{"compound": "MnF₃ (manganese fluoride)", "space_group": "#148", "method": "PBE+U", "energy of formation [eV per atom]": -2.77, "measured": "MnF3 (C2/c): formation enthalpy = -261 kcal/mol (298.15 K)"}
{"compound": "Pd₂InAs (palladium indium arsenide)", "space_group": "#123", "method": "r2SCAN meta-GGA", "energy of formation [eV per atom]": -0.18}
{"compound": "C3H2N2Cl12", "space_group": "P1", "method": "r²SCAN+D4", "energy of formation [eV per atom]": -0.20}
{"compound": "La3CO2I3", "space_group": "C2/m", "method": "r²SCAN+rVV10", "energy of formation [eV per atom]": -2.38}
{"compound": "HgZn2F6", "space_group": "Pnnm", "method": "r2SCAN meta-GGA", "energy of formation [eV per atom]": -2.22}
{"compound": "K₂PdO₂ (potassium palladium oxide)", "space_group": "#71", "method": "HSE06 hybrid DFT", "energy of formation [eV per atom]": -1.05}
{"compound": "KY₂CuS₄ (potassium yttrium copper sulfide)", "space_group": "#63", "method": "DFT (PBEsol)", "energy of formation [eV per atom]": -1.73}
{"compound": "CaFeVO5", "space_group": "C2/c", "method": "r²SCAN+U", "energy of formation [eV per atom]": -2.51}